pristine GaN (10-10) facet, Cl atom (bonded to Ta) of intact adsorbed TaCl5, coverage 1.01 per nm² by PBEsol ΔSCF on r²SCAN+rVV10 geometries (remark: not checked against measurements; partly dissociated, with a bond stretched by over 18%) → Cl 2p3/2 core-level shift vs. the mean of the 5 Cl atoms bonded to Ta in gas-phase TaCl5 -2.57 eV
pristine cobalt (0001) substrate, Cl atom (in Cl4Ta; bonded to Ta, and to Co of the surface; one of 2 alike) of the adsorbed product of the step TaCl5 → TaCl4* + Cl*, coverage 1.19 per nm² by r²SCAN ΔSCF on r²SCAN+rVV10 geometries (remark: not checked against measurements; the product may have lower forms) → ΔEB(Cl 2p3/2) + Φ(adsorbate-free surface), relative to the average over 5 Cl bonded to Ta in gaseous TaCl5 -2.20 eV, initial-state part of the Cl 2p3/2 shift (relative to Cl bonded to Ta in gaseous TaCl5, a mean over 5 such atoms, after adding the adsorbate-free surface's work function) 0.09 eV, final-state (screening) part of the Cl 2p3/2 shift (relative to Cl bonded to Ta in gaseous TaCl5, a mean over 5 such atoms, after adding the adsorbate-free surface's work function) -2.29 eV
pristine tungsten (110) substrate, Cl atom (bonded to Si; one of 2 alike) of intact adsorbed Si2Cl6, coverage 0.88 per nm² by PBEsol ΔSCF on r²SCAN+rVV10 geometries (remark: not checked against measurements; at best metastable, as a reacted form is lower; a charge-transfer final state, so the main line may lie higher) → Cl 2p3/2 BE shift (after adding the work function of the surface without adsorbates, reference: Cl attached to Si in Si2Cl6 vapor) -1.06 eV
bare CoSi2(111), ending in a Si-Co-Si trilayer, Cl atom (in Cl2MoO; bonded to Mo) of reacted MoOCl4 (split into Cl2MoO (on Co and Si), Cl (on Si) and Cl (on Co and Si)), coverage 0.91 per nm² by r²SCAN ΔSCF on r²SCAN+rVV10 geometries (remark: not checked against measurements; other products may be lower) → Cl 2p3/2 BE shift (after adding the work function of the surface without adsorbates, reference: Cl attached to Mo in MoOCl4 vapor) -2.77 eV, Cl 2p3/2 BE shift, initial-state part (adsorbate-free surface WF added, reference: Cl bonded to Mo in gas-phase MoOCl4) -0.66 eV, Cl 2p3/2 BE shift due to final-state effects, referenced to Cl bound to Mo in MoOCl4 vapor (WF of the adsorbate-free surface added to the BE) -2.11 eV
bare silicon (111) in the adatom and rest-atom (2×2) reconstruction, Cl atom (bonded to Hf, and to Si of the surface) of intact adsorbed HfCl4, coverage 0.65 per nm² by r²SCAN ΔSCF on r²SCAN+rVV10 geometries (remark: not checked against measurements; the real surface's full reconstruction is left out; partly dissociated, with a bond stretched by over 18%; at best metastable, as a reacted form is lower) → Cl 2p3/2 core-electron binding energy shift (ΔCEBE) relative to Cl bound to Hf in an isolated HfCl4 molecule -1.97 eV, Cl 2p3/2 CLS in the initial-state approximation, relative to Cl bonded to Hf in isolated HfCl4 molecules 0.28 eV, screening contribution to the Cl 2p3/2 binding energy shift with respect to Cl bound to Hf in gaseous HfCl4 -2.25 eV
(-111)-oriented monoclinic HfO2 after surface hydroxylation (2.3 × 10¹⁴ terminal and 2.3 × 10¹⁴ bridging OH groups/cm²), Cl atom (bonded to Sn, and to Hf of the surface; Cl-Sn 2.37 Å, Cl-surface Hf 2.92 Å) of intact adsorbed SnCl4, coverage 0.76 per nm² by PBEsol ΔSCF on r²SCAN+rVV10 geometries (remark: not checked against measurements; a bond of the surface opens) → Cl 2p3/2 core-electron binding energy shift (ΔCEBE) relative to Cl bound to Sn in an isolated SnCl4 molecule -1.64 eV
pristine α-Al2O3(0001), Cl atom (bonded to W; Cl-W 2.27 Å) of intact adsorbed WOCl4, coverage 0.73 per nm² by r²SCAN ΔSCF on r²SCAN+rVV10 geometries (remark: not checked against measurements; partly dissociated, with a bond stretched by over 18%; at best metastable, as a reacted form is lower; a bond of the surface opens; less sure, as electrons probably drifted into a level that the hole pulls down) → Cl 2p3/2 core-electron binding energy shift (ΔCEBE) relative to Cl bound to W in an isolated WOCl4 molecule -1.23 eV, screening contribution to the Cl 2p3/2 binding energy shift with respect to Cl bound to W in gaseous WOCl4 -1.08 eV
pristine rhodium (111) substrate, Cl atom (in Cl4W; bonded to W) of the adsorbed product of the step WCl5 → WCl4* + Cl*, coverage 1.01 per nm² by RPBE ΔSCF on r²SCAN+rVV10 geometries (remark: not checked against measurements; the product may have lower forms) → Cl 2p3/2 BE shift (after adding the work function of the surface without adsorbates, reference: Cl attached to H in HCl vapor) -4.14 eV
fluorinated wurtzite ZnO(10-10) (F coverage 11.9 nm⁻²), Cl atom (bonded to 2 Zn of the surface) of reacted BCl3 (split into BCl2 (on O) and Cl (on Zn)), coverage 0.75 per nm² by HSE06 ΔSCF on r²SCAN+rVV10 geometries (remark: not checked against measurements; the surface is metastable, as it has a lower form; other products may be lower) → Cl 2p3/2 core-electron binding energy shift (ΔCEBE) relative to Cl bound to B in an isolated BCl3 molecule -1.04 eV
pristine iridium (111) substrate, Cl atom (in Cl3Mo; bonded to Mo) of the adsorbed product of the step MoCl4* → MoCl3* + Cl* (earlier: MoCl5 dissociates at its bond to Cl), coverage 0.98 per nm² by r²SCAN ΔSCF on r²SCAN+rVV10 geometries (remark: not checked against measurements; the product may have lower forms; a charge-transfer final state, so the main line may lie higher) → Cl 2p3/2 BE shift (after adding the work function of the surface without adsorbates, reference: Cl attached to H in HCl vapor) -4.46 eV, Cl 2p3/2 BE shift due to final-state effects, referenced to Cl bound to H in HCl vapor (WF of the adsorbate-free surface added to the BE) -3.87 eV
pristine (001) facet of C54-type TiSi2, Cl atom (bonded to Ti of the surface; one of 2 alike) of reacted SOCl2 (split into S (on Si and Ti), O (on Si and Ti) and 2 × Cl (on Ti)), coverage 0.64 per nm² by RPBE ΔSCF on r²SCAN+rVV10 geometries (remark: not checked against measurements; the thin slab distorts; the surface is metastable, as it has a lower form; other products may be lower) → Cl 2p3/2 BE shift (after adding the work function of the surface without adsorbates, reference: Cl attached to S in SOCl2 vapor) -4.69 eV
Ge(100)-(2×1), with one OH and one H on each dimer, and every OH on the same side of the row, Cl atom (in BCl2; bonded to B; one of 2 alike) of reacted BCl3 (split into BCl2HO (with OH from the slab, with no bond to the surface) and Cl (on Ge)), coverage 0.78 per nm² by PBEsol ΔSCF on r²SCAN+rVV10 geometries (remark: not checked against measurements; other products may be lower) → Cl 2p3/2 core-electron binding energy shift (ΔCEBE) relative to Cl bound to B in an isolated BCl3 molecule -2.34 eV
Ru(0001), with a quarter layer of O in hcp hollows (2×2), Cl atom (in Cl4W; bonded to W, and to 2 Ru of the surface; Cl-W 2.57 Å, Cl-surface Ru 2.51 to 2.62 Å) of reacted WCl6 (split into Cl4W (on O and Ru) and 2 × Cl (on Ru)), coverage 0.99 per nm² by PBEsol ΔSCF on r²SCAN+rVV10 geometries (remark: not checked against measurements; other products may be lower) → Cl 2p3/2 BE shift (after adding the work function of the surface without adsorbates, reference: Cl attached to W in WCl6 vapor) -1.33 eV
pristine In0.5Ga0.5As (110) facet, Cl atom (bonded to As of the surface) of reacted Cl2 (split into Cl (on In) and Cl (on As)), coverage 0.69 per nm² by PBEsol ΔSCF on r²SCAN+rVV10 geometries (remark: not checked against measurements; the alloy is an ordered stand-in; other products may be lower) → ΔBE(Cl 2p3/2) vs. Cl bonded to Cl in Cl2(g) -4.43 eV
pristine copper (100) substrate, Cl atom (in Cl5Si2; bonded to Si, and to Cu of the surface; Cl-Si 2.17 Å, Cl-surface Cu 2.55 Å) of reacted Si2Cl6 (split into Cl5Si2 (on Cu) and Cl (on Cu)), coverage 0.99 per nm² by RPBE ΔSCF on r²SCAN+rVV10 geometries (remark: not checked against measurements; other products may be lower) → Cl 2p3/2 BE shift (after adding the work function of the surface without adsorbates, reference: Cl attached to Si in Si2Cl6 vapor) -2.81 eV
hydroxylated (0001) surface of hexagonal La2O3 with 10.0 OH groups per nm², Cl atom (in Cl3Zr; bonded to Zr, and to La of the surface; accepting 2 H bonds from O; one of 2 alike) of the adsorbed product of the step O-H* + ZrCl4 → O-ZrCl3* + HCl, coverage 0.83 per nm² by HSE06 ΔSCF on r²SCAN+rVV10 geometries (remark: not checked against measurements; one of several forms of this termination; the surface is metastable, as it has a lower form; the product may have lower forms; a little less sure, as it converged slowly) → Cl 2p3/2 core-electron binding energy shift (ΔCEBE) relative to Cl bound to Zr in an isolated ZrCl4 molecule -3.75 eV